Formula  Space group  System  Method  E_surf [J/m2]
Co3GaGe2  P6/mmm  (10-10) surface  r²SCAN  1.7